DFT (r2SCAN) gives an AlCu2(001) slab in Cmcm (4.2 Å film) a ⟨dNN⟩ of 2.538 Å, a film thickness t from the outermost nuclear positions of 2.255 Å and a minimum interatomic distance of 2.533 Å.

hybrid DFT (HSE06) predicts that an ordered In0.75Al0.25Sb(11-20) slab in P3m1 (11.3 Å film) has a ⟨dNN⟩ of 2.755 Å, a film thickness t from the outermost nuclear positions of 9.765 Å and a minimum interatomic distance of 2.625 Å.

DFT (r2SCAN) predicts that an Al3CoNi2Zr3(10-10) slab in P-62m (17.6 Å film) has a ⟨dNN⟩ of 2.533 Å, a film thickness t from the outermost nuclear positions of 16.21 Å and a minimum interatomic distance of 2.405 Å.

HSE06+D3 predicts that a 2D sheet of S3Sb6Se2Te4 in Cm (1 layer) has a ⟨dNN⟩ of 2.800 Å, a thickness between the outermost atoms of 7.349 Å, a unit-cell parameter a of 4.067 Å and a cell length b of 21.11 Å.

hybrid DFT (HSE06) gives an I4In2Sr(100) slab in C2/m (12.2 Å film) a ⟨dNN⟩ of 3.257 Å, a film thickness t from the outermost nuclear positions of 10.63 Å and a minimum interatomic distance of 3.241 Å.

DFT-PBEsol predicts that an Ag3F7Mn(010) slab in Cm (7.1 Å film) has a ⟨dNN⟩ of 1.955 Å, a film thickness t from the outermost nuclear positions of 6.985 Å and a minimum interatomic distance of 1.793 Å.

DFT (r2SCAN) predicts that a Pd4Pt4Zn(100) slab in I4/mmm (8.2 Å film) has a ⟨dNN⟩ of 2.672 Å, a film thickness t from the outermost nuclear positions of 6.794 Å and a minimum interatomic distance of 2.614 Å.

DFT (r2SCAN) predicts that the (110) surface of Pd7Al3 in C2/m (15.4 Å film) has a ⟨dNN⟩ of 2.510 Å, a film thickness t from the outermost nuclear positions of 14.43 Å and a minimum interatomic distance of 2.442 Å.